Computed values

Task: estimate the GGA-PBEsol result for the (101) face of HfPtZn (space group Pnma, No. 62).
Answer: E_surf 1.63 J m-2